{"formula": "PbEuTi2O6", "sg": "Cmmm", "xc": "r2SCAN", "net magnetic moment μ [μB per atom]": 0.0}
{"formula": "Pd₃FeB", "sg": "Pnma", "xc": "r2SCAN", "net magnetic moment μ [μB per atom]": 0.0}
{"formula": "4H-CdI₂", "xc": "optB86b-vdW", "net magnetic moment μ [μB per atom]": 0.0}
{"formula": "PbNi₂Ba", "sg": "P4mm", "xc": "r2SCAN", "remark": "the magnetic order is undecided", "net magnetic moment μ [μB per atom]": 0.3}
{"formula": "Ti₃Rb₄Si₄O₁₆", "sg": "R3m", "xc": "r2SCAN", "net magnetic moment μ [μB per atom]": 0.0}
{"formula": "chalcopyrite GaLiTe₂", "xc": "PBE", "net magnetic moment μ [μB per atom]": 0.0}
{"formula": "Sc₄Sb₂O", "sg": "I4/mmm", "xc": "PBE", "net magnetic moment μ [μB per atom]": 0.0}
{"formula": "Sr₂SbI", "sg": "R3̄m", "xc": "r2SCAN+rVV10", "net magnetic moment μ [μB per atom]": 0.0}
{"formula": "PrP₃O₉", "sg": "C222₁", "xc": "r2SCAN0", "remark": "4f moments left out", "net magnetic moment μ [μB per atom]": 0.0}
{"formula": "ZnFe₃", "sg": "Pm3̄m", "xc": "PBE", "net magnetic moment μ [μB per atom]": 1.8}
{"formula": "USbN", "sg": "P4/nmm", "xc": "r2SCAN", "remark": "the magnetic order is undecided", "net magnetic moment μ [μB per atom]": 0.0}
{"formula": "In₂BeAt₄", "sg": "P2₁", "xc": "r2SCAN+rVV10", "net magnetic moment μ [μB per atom]": 0.0}
{"formula": "BaNaAs", "sg": "P6̄2m", "xc": "r2SCAN", "net magnetic moment μ [μB per atom]": 0.0}
{"formula": "Cr₂C₃N₆", "sg": "R3̄c", "xc": "r2SCAN", "remark": "the magnetic order is undecided", "net magnetic moment μ [μB per atom]": 0.5}
{"formula": "Lu₂Ca₂S₅", "sg": "Amm2", "xc": "r2SCAN+rVV10", "net magnetic moment μ [μB per atom]": 0.0}
{"formula": "CaAl2SiO6", "sg": "C2", "xc": "PBE", "net magnetic moment μ [μB per atom]": 0.0}